DFT results

formula	space group	system	theory	remark	result
Heusler Pd2HfSn	Fm-3m	-	DFT-r2SCAN	-	net spin moment 0.00 μB per atom
Rb₄Bi₂Hf₂O₉	#166	-	DFT-r2SCAN	-	calculated smallest direct band-gap energy Eg,dir 2.98 eV
Heusler Ru₂TaAl	-	(110) surface	DFT-r2SCAN	-	work function Φ 4.60 eV
BiIn₂Te₄	#87	-	r²SCAN+rVV10	-	maximum local moment m_max 0.43 μ_B; μ0M 0.00 T; min(E_non-FM) − EFM -5 meV per magnetic atom
LaFe2Ge2	I4/mmm	compare: mixture	DFT (LDA)	-	DFT-LDA atomic volume 16.23 A^3/atom; E_form calculated within the LDA -0.499 eV atom⁻¹; largest atomic magnetic moment in the local density approximation 0.00 μ_B
Mg₆PdTe₃₅O₇₈	#1	-	DFT-r2SCAN	-	formation energy from the elements -1.25 eV atom⁻¹
TlErZnS₃	#63	-	DFT-r2SCAN	4f moments left out	net spin moment 0.00 μB per atom
Ta₃VN₄	#187	(101̄0) surface	DFT-r2SCAN	-	E_surf 3.02 J/m2